Simulation summary

## tetragonal zircon BVO (space group I4_1/amd), Ag_Bi, 1 of 8 replaced
GW (G₀W₀@PBE) results
calculated maximum bandgap in the neighbourhood of the Fermi energy: 2.520 eV
calculated gap between the highest occupied and lowest unoccupied levels: 1.442 eV

## laurionite-type HPbOI, Sb_Pb, 25% Sb doping
SCAN results
total spin magnetic moment of the cell: 1 μ_B
largest on-site spin moment: 0.358 μ_B